DFT results

Crystal & System & Theory & Remark & Transition-state energy (relative to the separated reactants) [eV] \\
\hline
amorphous SiO2 with 4.1 OH/nm² & reaction [C2H3O2]* + Mo(C6H6)2 → [C2H3O2]Mo(C6H6)* + C6H6 at a full inhibitor layer of acetic acid (bound by AcOH + OH* → C2H3O2* + H2O; 3.4 per nm²), less one molecule per cell,, 1.45 nm² cell & HSE06-D3(BJ)//r2SCAN+rVV10 & not checked against measurements; a structure isn't fully relaxed; from a constrained structure, not a true saddle; one patch of a glass that a learned potential made; the slab has a lower form & 1.40 \\